Simulation summary

SnSi₂CGe₂ (space group P3m1) by DFT (PBEsol) => density of states within about 0.2 eV of the Fermi energy 0.276 states/eV per atom
Heusler Co2MnGa (space group Fm-3m) by DFT (PBE) => density of states within about 0.2 eV of the Fermi energy 0.532 states/eV per atom, mean Fermi velocity ⟨v_F⟩ 1.945 10⁵ m/s, spin polarization near the Fermi level 75.85 %, maximum site-projected spin moment 2.665 μB; vs observed: ordered moment 3 μB (L21, for Mn)
monoclinic titanium(II) oxide (space group C2/m) by DFT (PBE) => density of states within about 0.2 eV of the Fermi energy 0.356 states/eV per atom
VReS₄ (space group P6̄m2), pressurized to 2 GPa by DFT (LDA) => density of states within about 0.2 eV of the Fermi energy 0.836 states/eV per atom
Si2P2O (space group I4/mmm) by PBE+D3 => density of states within about 0.2 eV of the Fermi energy 0.213 states/eV per atom
NaMoC₃ (space group Pm3̄m), lattice parameters set to NaMoO₃ values by DFT (PBE) (remark: doubtful) => density of states within about 0.2 eV of the Fermi energy 0.602 states/eV per atom
famatinite-type Cu₃AsSe₄, uniaxial strain ∥ [001]: +1.5%, transverse dimensions constant by DFT (PBEsol) => density of states within about 0.2 eV of the Fermi energy 0.348 states/eV per atom, strain energy E_s 1.285 meV per atom, uniaxial stress σ (positive in tension) 1.338 GPa
InAlAsSb (space group P3m1), under uniaxial strain of -2% in the [112̄0] direction by DFT (LDA) => density of states within about 0.2 eV of the Fermi energy 0.051 states/eV per atom, strain energy E_s 2.444 meV per atom, uniaxial stress σ (positive in tension) -1.442 GPa
rock-salt indium monophosphide by DFT (PBE) => density of states within about 0.2 eV of the Fermi energy 0.556 states/eV per atom, mean Fermi velocity ⟨v_F⟩ 7.052 10⁵ m/s, relative energy vs. the sphalerite-type polymorph 242.8 meV per atom
Nb₂Mo₄IrPt (space group Pm) by PW91 => density of states within about 0.2 eV of the Fermi energy 1.165 states/eV per atom
CoAg (space group P6₃/mmc) by DFT (LDA) => density of states within about 0.2 eV of the Fermi energy 1.285 states/eV per atom, mean Fermi velocity ⟨v_F⟩ 2.745 10⁵ m/s, spin polarization near the Fermi level -75.47 %, maximum site-projected spin moment 1.635 μB
NbO2 (space group R-3m) by rev-vdW-DF2 => density of states within about 0.2 eV of the Fermi energy 0.844 states/eV per atom, mean Fermi velocity ⟨v_F⟩ 2.710 10⁵ m/s
Ti₂HfCN₂ (space group Imm2) by DFT (PBEsol) => density of states within about 0.2 eV of the Fermi energy 0.361 states/eV per atom
SrPd₂As₂ (space group P4/nmm), lattice parameters set to SrAu₂As₂ values by SCAN => density of states within about 0.2 eV of the Fermi energy 0.530 states/eV per atom
hexagonal close-packed elemental cadmium, +1% (0001) biaxial strain by AM05 (remark: doubtful) => density of states within about 0.2 eV of the Fermi energy 0.257 states/eV per atom
MgCuH₃F (space group Amm2) by DFT (r2SCAN) => density of states within about 0.2 eV of the Fermi energy 0.075 states/eV per atom
AgNSe2 (space group Imm2) by r2SCAN+D3(BJ) => density of states within about 0.2 eV of the Fermi energy 0.421 states/eV per atom, mean Fermi velocity ⟨v_F⟩ 5.227 10⁵ m/s
SiSn (space group Fm-3m) by DFT (r2SCAN) => density of states within about 0.2 eV of the Fermi energy 0.502 states/eV per atom, mean Fermi velocity ⟨v_F⟩ 12.98 10⁵ m/s
MoP (space group P-6m2), at 2.5 GPa by DFT (PBEsol) => density of states within about 0.2 eV of the Fermi energy 0.383 states/eV per atom, mean Fermi velocity ⟨v_F⟩ 6.308 10⁵ m/s
Ni₂GeSi (space group P4/mmm) by WC => density of states within about 0.2 eV of the Fermi energy 0.558 states/eV per atom, mean Fermi velocity ⟨v_F⟩ 5.136 10⁵ m/s
HfSe₂ (hafnium(IV) selenide) (space group P6₃/mmc), pressurized to 2 GPa by PBE+D3(BJ) => density of states within about 0.2 eV of the Fermi energy 0.194 states/eV per atom, enthalpy referenced to the octahedrally coordinated 1T polymorph 176.5 meV per atom
ZrMo₃C₂N₂ (space group P3̄m1), (112̄0) biaxial strain, ε_∥ = +3%, ε_⊥ = 0 by DFT (PBEsol) => density of states within about 0.2 eV of the Fermi energy 0.374 states/eV per atom, strain energy E_s 43.31 meV per atom, ⟨σ_∥⟩ (tension positive) 20.39 GPa
LiNiO₂ (lithium nickel dioxide) (space group P4/mmm), +1.5% (110) biaxial strain by WC => density of states within about 0.2 eV of the Fermi energy 0.737 states/eV per atom, mean Fermi velocity ⟨v_F⟩ 3.377 10⁵ m/s, maximum site-projected spin moment 0.000 μB
PtNiGeSi (space group Pmn2₁) by DFT (r2SCAN) => density of states within about 0.2 eV of the Fermi energy 0.264 states/eV per atom
dhcp palladium (space group P6₃/mmc) by WC => density of states within about 0.2 eV of the Fermi energy 2.193 states/eV per atom, mean Fermi velocity ⟨v_F⟩ 2.314 10⁵ m/s, shear modulus (VRH average) 43.92 GPa, Young's modulus (Voigt–Reuss–Hill average) 123.2 GPa, elastic stiffness coefficient c11 274.6 GPa, elastic stiffness coefficient c12 204.3 GPa; vs observed: Pd (Fm-3m): Young's modulus 117 GPa (99.5% purity); Pd (fcc, Fm-3m): shear modulus 48 GPa (293 K)
Ag₂FBr (space group Amm2), pressurized to 8 GPa by DFT (PBE) => density of states within about 0.2 eV of the Fermi energy 0.040 states/eV per atom
Ta4CN3 (space group R-3m) by DFT (PBE) => density of states within about 0.2 eV of the Fermi energy 0.356 states/eV per atom
InSbO₂ (space group R3̄m), lattice parameters set to InNbO₂ values by DFT (PBE) (remark: doubtful) => density of states within about 0.2 eV of the Fermi energy 0.309 states/eV per atom, mean Fermi velocity ⟨v_F⟩ 3.365 10⁵ m/s
eta-diiron carbide, +3% (100) biaxial strain by DFT (PBEsol) => density of states within about 0.2 eV of the Fermi energy 0.807 states/eV per atom, spin polarization near the Fermi level -55.15 %, maximum site-projected spin moment 1.695 μB, ⟨σ_∥⟩ (tension positive) 8.765 GPa
HoAuSn (space group F4̄3m) by DFT (PBEsol) => density of states within about 0.2 eV of the Fermi energy 2.039 states/eV per atom, mean Fermi velocity ⟨v_F⟩ 0.942 10⁵ m/s, spin polarization near the Fermi level -86.67 %, maximum site-projected spin moment 3.575 μB
Al₄O₄TeSe (space group Cmmm) by DFT (PBEsol) => density of states within about 0.2 eV of the Fermi energy 0.128 states/eV per atom
CdCoO₂ (space group R3m) by DFT (r2SCAN) (remark: not the ground state; doubtful) => density of states within about 0.2 eV of the Fermi energy 0.134 states/eV per atom, spin polarization near the Fermi level -83.84 %